Computed values

Calculations on TiVO4 [I-4m2, #119] with DFT-LDA yield a magnetization M of 0.15 μB per atom.